DFT results

| formula | symmetry | functional | result |
|---|---|---|---|
| Y2Pd2Sn | Immm | DFT (r2SCAN) | mean Bader basin volume V$_{Bader}$ of Y 16.2 Å³; mean Bader basin volume V$_{Bader}$ of Pd 24.5 Å³; mean Bader basin volume V$_{Bader}$ of Sn 28.6 Å³ |
| CuPd$_6$Fe | P4/mmm, No. 123 | DFT (r2SCAN) | CIELAB lightness 86; color coordinate a* 1; CIE b* 3; CIE 1976 a,b chroma 3 |
| Ru$_3$FeV$_2$ | P4/mmm, No. 123 | DFT (r2SCAN) | real part of the dielectric constant at a wavelength of 633 nm 15; ε″(633 nm) 37 |
| Sc2RhPd5 | Pbam | DFT (r2SCAN) | reflectance at 450 nm 66 %; reflectance at 550 nm 57 %; reflectance at 633 nm 47 %; reflectance at 650 nm 46 % |
| CuCa$_2$NSe | P4/mmm, No. 123 | DFT (r2SCAN) | mean Bader basin volume V$_{Bader}$ of Ca 13.1 Å³; mean Bader basin volume V$_{Bader}$ of Cu 16.4 Å³; mean Bader basin volume V$_{Bader}$ of N 15.0 Å³; mean Bader basin volume V$_{Bader}$ of Se 33.6 Å³ |
| V$_2$Ti | P6$_3$/mmc, No. 194 | DFT (r2SCAN) | heat of formation 0.1 eV atom⁻¹ |
| ZnNiSrGe$_2$ | I$\bar{4}$m2, No. 119 | DFT (r2SCAN) | Ge 4p PDOS per atom integrated over occupied states 3.6; occupied Ge 4p band center relative to the Fermi level -2.92 eV |
| CaZn3Al2 | P6/mmm | DFT (r2SCAN) | volume-normalised absorption cross-section of a small spherical particle in water over 400–700 nm 10 μm²/μm³; volume-normalised absorption cross-section of a small spherical particle in water over 700–1350 nm 3.3 μm²/μm³ |
| Ti$_{10}$Ge$_6$C | P$\bar{3}$1m, No. 162 | DFT (r2SCAN) | CIELAB lightness 75; color coordinate a* 0.00; CIE b* 2; CIE 1976 a,b chroma 2 |
| Ga$_2$Ni | Fm$\bar{3}$m, No. 225 | DFT (r2SCAN) | position of the reflectivity dip 490 nm; minimum reflectance of the dip 43 % |
| Zn$_3$AuCu$_3$ | P$\bar{1}$, No. 2 | DFT (r2SCAN) | mean Bader basin volume V$_{Bader}$ of Cu 12.3 Å³; mean Bader basin volume V$_{Bader}$ of Au 19.4 Å³; mean Bader basin volume V$_{Bader}$ of Zn 12.2 Å³ |
| Li$_6$SeO$_6$ | R$\bar{3}$, No. 148 | DFT (r2SCAN) | DOS effective mass m$_d$* of the conduction band 0.70 m0; conduction-band effective DOS at 300 K 1.5e+19 cm⁻³; energy separation to the next conduction band 3.08 eV; hole effective mass m$_h$* 5.3 m0; hole DOS mass m$_{dh}$ 18 m0; effective density of states for holes at T = 300 K 1.9e+21 cm⁻³ |